Within r²SCAN+rVV10, a substrate-free ZrO₂ film with a thickness of 6 cation layers, cut parallel to the (100) plane of the polar Pca21 crystal (polar axis c, with 2 HCl taken up on each face per 26 Å² cell) (remark: not checked against measurements; the bare film is only metastable) is found to have an energy change from the bare film (per HCl taken up, negative if favorable) of -1.494 eV.